Calculated properties

an As dangling bond (backed by two Ga and one In) near the interface of Al2O3 on In0.5Ga0.5As(110) (1.0 Å into the In0.5Ga0.5As from interface 2, the lower (110) face of In0.5Ga0.5As against Al2O3) was studied in HISS (remark: one site in one model; the same calculation in HSE06 failed its lab check on Si and SiC), where its 0/-1 CTL relative to the In₀.₅Ga₀.₅As VBM equals 0.01 eV.